Crystal, Symmetry, Case, Method, Result
YPbGe₂, Cmcm, -, DFT-LDA, volume per atom 22.3 Å³ per atom
Sr₂Ni₂ScO₄Cl₂F(010), Cmcm, against: Si, "band alignment (HSE06, as a correction to r2SCAN+rVV10)", "HSE06 conduction-band discontinuity ΔEC at the lowest-energy face with respect to silicon 2.92 eV; VBO relative to Si (HSE06, lowest-energy facet, positive for a VBM below that of Si) 0.27 eV; minimum band offset relative to silicon (HSE06) 0.27 eV"
Mg₃CrO₄(SO₄)₂, I4₁/amd, -, r2SCAN meta-GGA, magnetic moment per atom 0.00 μB per atom
Y3NiSn3, C2/m, -, HSE06 hybrid DFT, calculated band-gap energy 0.00 eV
Li₂MnC, P6/mmm, -, r2SCAN meta-GGA, mass density 2.71 g/cm3; energy relative to competing phases 207 meV atom⁻¹; cohesive energy Ec 3.36 eV per atom; density of states at the Fermi level 0.21 per eV per atom
NaYPd6B, F-43m, -, r2SCAN meta-GGA, bulk modulus B 135 GPa
Ba₂SrIn₂O₆(001), I4/mmm, slab: large, the study of adsorption in HSE06+D4 (starting from r2SCAN's structures), HSE06-D4 adsorption energy of CO -0.83 eV
TiV₂Tc₂(112), I4/mmm, -, r2SCAN meta-GGA, surface energy 3.10 J/m^2
YTaO4, I41/amd, -, r2SCAN meta-GGA, bulk modulus B 138 GPa
NaSc₈(NH)(NH₂)₃F₂₀, Pm, -, r2SCAN meta-GGA, volume per atom 12.4 Å³ per atom
ScCuSi, P6₃/mmc, -, r2SCAN meta-GGA, ΔHf -0.66 eV per atom
K₃Na₃Sb₂O₈, P2, -, DFT (PBEsol), mass density 4.09 g/cm3; energy relative to competing phases 17 meV atom⁻¹
K3Cu3P2, R-3m, interstitial H, "r2SCAN+rVV10, against HSE06's band edges", donor ionization energy 0.82 eV; acceptor ionisation energy (EA − EV) 1.54 eV; deepest defect level measured from the nearest band edge 0.82 eV
Cu₂ScO₄(211̄), C2/c, -, r2SCAN+U, surface energy 1.20 J/m^2
BiSc₂SbO₈, Imm2, -, r2SCAN+rVV10, ΔHf -2.39 eV per atom
CuSbAs₂, P4̄m2, face: (0 0 1), r2SCAN+rVV10, weighted surface energy γ̄ (Wulff shape) 0.58 J/m^2; percentage area of the main crystallographic form in the equilibrium habit 48 %; flatness of the equilibrium crystal habit 1.01; crystal elongation from the Wulff construction 1; equilibrium crystal shape (ECS) sphericity Ψ 0.95; ΔEf (5 nm particle) 0.181 eV per atom
Li₂Si₂O₃Se₂, P2, -, r2SCAN meta-GGA, magnetic moment per atom 0.00 μB per atom
ScHfAu₂, Fm3̄m, -, r2SCAN meta-GGA, calculated band-gap energy 0.00 eV
CoGa₂O₄(001), Imma, -, r2SCAN meta-GGA, ionization energy 7.01 eV
Sm₄(HO₂)(SeO₄)₄(OH)₃, P1, -, r2SCAN+rVV10, volume per atom 13.3 Å³ per atom
LiLa2AsO6, R-3, (0001) surface, r2SCAN meta-GGA, surface energy 1.05 J/m^2
VAlGe, Fdd2, -, r2SCAN+rVV10, largest atomic magnetic moment 0.86 Bohr magnetons; μ_0M_s 0.00 T; absolute spin polarisation at the Fermi level 0.00 %; magnetic energy difference ΔE = E_other − EFM (lowest-energy other order) -11 meV per magnetic atom
InSn2Te2Br, P21/m, (101) surface, r2SCAN+rVV10, surface energy 0.31 J/m^2
Pt₄HgSn₇, P4̄3m, -, r2SCAN meta-GGA, mass density 11.15 g/cm3; energy relative to competing phases 24 meV atom⁻¹; cohesive energy Ec 4.24 eV per atom; density of states at the Fermi level 0.33 per eV per atom